First-principles data

At the DFT-r2SCAN level, Cd$_{2}$Si (Fm$\bar{3}$m) shows a lattice constant a of 6.421 Å, a density of 6.345 g/cm³, a mean distance to the nearest neighbour of 2.780 Å and a mean distance from Cd to its 4 nearest neighbours of 2.780 Å.

At the DFT-PBEsol level, a neutral palladium antisite on the zinc site (Pd$_\text{Zn}$) in Pd$_{2}$AuZn (P4/mmm) (32-atom host supercell, chemical potentials taken from the elemental phases) shows a defect formation energy of 1.3 eV.

At the SevenNet-0+D3(BJ) (machine-learned potential) level, InAl$_{2}$B$_{2}$As$_{5}$ (Cm) shows an energy of formation of -0.1 eV/atom.

According to SG4, Ba$_{2}$CuGa$_{3}$Ge$_{4}$ (C222) has a density of states within about 0.4 eV of the Fermi level of 0.322 states/eV per atom.

At the r²SCAN+SOC level, molybdenum substituting for titanium (Mo$_\text{Ti}$) in Ti$_{3}$Zn$_{3}$N (Fd$\bar{3}$m) (substitution level 1/12) shows a substitution energy of 0.9 eV.

At the DFT-HSE06 level, Ge15SbSi32 (P3m1) shows a computed widest gap near the Fermi level of 0.727 eV and a computed gap between filled and empty levels of 0.000 eV.

According to DFT-HSE06, Rb$_{2}$Tl$_{4}$TaNbSe$_{8}$ (P$\bar{4}$2m) has a median energy of the optical transitions of 5.191 eV.

According to r²SCAN+D3(BJ), a 2D slab of ZrS$_{2}$Br$_{2}$ (P$\bar{1}$) (1-layer) has a mean distance to the nearest neighbour of 2.430 Å, a height between the outermost atoms of 3.971 Å, a lattice constant a of 6.761 Å and a lattice constant b of 12.07 Å.

According to DFT-r2SCAN, CsAsS$_{3}$ (Immm) (remark: doubtful) has a hole mass (harmonic mean over directions) of 1.350 m_e.

At the HSE03 level, a (0001)-cut slab of MnIr$_{2}$Al$_{4}$ (roughly 13 angstroms thick, using the ordered phase's crystallographic axes, outermost aluminum atoms replaced by indium) shows a density of states within about 0.2 eV of the Fermi level of 0.340 states/eV per atom, a spin polarisation near the Fermi level of -43.98 % and a largest spin moment on one atom of 3.932 μB.

At the DFT-HSE06 level, the (110) surface plane of Pb$_{4}$GeTe$_{5}$ (I4) (film thickness 14.2 Å) shows a computed band gap of 1.6 eV.

At the r²SCAN+SOC level, AuGa (Pnma) shows a density of states within about 0.4 eV of the Fermi level of 0.255 states/eV per atom.